Formula	Space group	System	Functional	Remark	Result
Mo3WS8	Imm2, orthorhombic	-	GFN1-xTB (tight binding)	doubtful: it relaxed to a cell whose proportions differ from the given one's by over 8%	lowest optical phonon at the zone centre (negative if imaginary) 21.61 cm⁻¹
NiAl2	Fm-3m, cubic	-	PET-OMat-S (machine-learned potential)	-	lowest optical phonon at the zone centre (negative if imaginary) 270.5 cm⁻¹
GaAlBN3	P3m1, trigonal	at 5 GPa	PET-MAD-S 1.6 (machine-learned potential)	-	lowest optical phonon at the zone centre (negative if imaginary) 149.1 cm⁻¹
TaNb3Mo2C3	P3m1, trigonal	-	PET-OMat-S (machine-learned potential)	-	lowest optical phonon at the zone centre (negative if imaginary) 50.74 cm⁻¹
La3AlO6	P3m1, trigonal	-	SevenNet-0 (machine-learned potential)	-	lowest optical phonon at the zone centre (negative if imaginary) -227.5 cm⁻¹
GaAlSb2	R3m	+2% biaxial strain in the (0001) plane, other dimensions held	PET-MAD-S 1.6 (machine-learned potential)	-	lowest optical phonon at the zone centre (negative if imaginary) 47.52 cm⁻¹
PbSb2O6-type SrSb2O6	P-31m	-	DFT-PBE	-	lowest optical phonon at the zone centre (negative if imaginary) 117.4 cm⁻¹; mean electronic relative permittivity 3.459
La2BiAlO6	P-6m2, hexagonal	-	MACE-MPA-0 (machine-learned potential)	-	lowest optical phonon at the zone centre (negative if imaginary) -217.0 cm⁻¹